Computed values

DFT (r2SCAN) predicts that an O atom (neighbours Ga at 1.92 Å (which has 4 O), Ga at 1.94 Å (4 O), In at 2.34 Å (5 O), In at 2.38 Å (6 O); 3.14 Å from the defect) at an O vacancy with two H 2.4 and 2.7 Å away (charge +1; as H2; the missing O was bonded to 1 In, 1 Ga and 1 Zn; the metals nearest to the vacant site are Ga at 2.0 Å, Zn at 2.0 Å, In at 2.9 Å, Ga at 3.1 Å and Ga at 3.2 Å) in amorphous phase of In-Ga-Zn-O with 1:2:1 cation stoichiometry (remark: not checked against measurements; a learned potential made the glass; this form is never the stable one in HSE06) has an A_iso(¹⁷O) of -30.2 MHz, a ¹⁷O hyperfine principal value (smallest in magnitude) of -20.7 MHz, a ¹⁷O HFC tensor principal value of intermediate magnitude of -20.9 MHz and a principal ¹⁷O HFCC (largest in magnitude) of -48.9 MHz.
DFT (r2SCAN) predicts that an O atom (neighbours Zn at 1.94 Å (which has 3 O), Zn at 1.95 Å (4 O), Zn at 1.98 Å (4 O), Zn at 2.02 Å (4 O); 2.9 Å from the defect) at an O vacancy holding one H (charge 0; as H on metal; the missing O was bonded to 1 Ga and 2 Zn; nearest metals Ga at 1.6 Å, Zn at 1.9 Å, Zn at 1.9 Å, Zn at 2.9 Å and Ga at 3.2 Å) in amorphous Ga-Zn-O with Ga:Zn = 1:5 (remark: not checked against measurements; a learned potential made the glass; it may ionize in a larger cell; this form is never the stable one in HSE06) has an A_iso(¹⁷O) of -55.9 MHz, a ¹⁷O hyperfine principal value (smallest in magnitude) of -45.0 MHz, a ¹⁷O HFC tensor principal value of intermediate magnitude of -45.2 MHz and a principal ¹⁷O HFCC (largest in magnitude) of -77.7 MHz.
HSE06 on r2SCAN geometries gives an O atom (neighbours Ga at 1.87 Å (which has 3 O), Zn at 1.88 Å (3 O), Zn at 2.10 Å (4 O), Zn at 2.23 Å (4 O); 4.03 Å from the defect) at an O vacancy holding one H (charge 0; as H on metal; the missing O was bonded to 2 Ga and 2 Zn; nearest metals Zn at 2.0 Å, Zn at 2.1 Å, Ga at 2.1 Å, Ga at 2.3 Å and Zn at 3.1 Å) in amorphous In-Ga-Zn oxide (In:Ga:Zn = 1:3:6) (remark: not checked against measurements; a learned potential made the glass; this form is never the stable one in HSE06) an A_iso(¹⁷O) of -36.6 MHz, a ¹⁷O hyperfine principal value (smallest in magnitude) of -24.1 MHz, a ¹⁷O HFC tensor principal value of intermediate magnitude of -24.5 MHz and a principal ¹⁷O HFCC (largest in magnitude) of -61.4 MHz.
HSE06 on r2SCAN geometries gives an O atom (neighbours Ga at 1.85 Å (which has 4 O), Zn at 2.23 Å (5 O), In at 2.23 Å (3 O), In at 2.25 Å (5 O); 4.51 Å from the defect) at an O vacancy holding one H (charge 0; as H on metal; the missing O was bonded to 1 In and 3 Zn; nearest metals Zn at 1.9 Å, Zn at 2.1 Å, Zn at 2.3 Å, In at 2.5 Å and Ga at 3.7 Å) in a-InGaZnO4 obtained at a quenching rate of 270 K ps⁻¹ (remark: not checked against measurements; a learned potential made the glass; the structure isn't a minimum in HSE06; this form is never the stable one in HSE06) an A_iso(¹⁷O) of -108 MHz, a ¹⁷O hyperfine principal value (smallest in magnitude) of -92.0 MHz, a ¹⁷O HFC tensor principal value of intermediate magnitude of -93.0 MHz and a principal ¹⁷O HFCC (largest in magnitude) of -137 MHz.